Calculated properties

Q: What does PBEsol+DMFT give for tetragonal NiCoRu (space group I4mm, #107)?
A: The largest lasting moment of a d shell in the paramagnet is 0.619 μB, the largest instantaneous moment of a d shell is 1.596 μB and the mass enhancement of the quasiparticles is 1.785.

Task: estimate the PET-OMat-S (machine-learned potential) result for orthorhombic Co12MoTaTi2 (space group Fmm2, #42).
Answer: bulk modulus 203 GPa

Q: What does PBEsol give for monoclinic ZnCd2SeTe2 (space group Cm, #8)?
A: The mean electron mass is 0.06 m_e.

Q: What does r²SCAN give for CdAl4SbP3Se (space group Pm)?
A: The volume is 23.5 Å³/atom.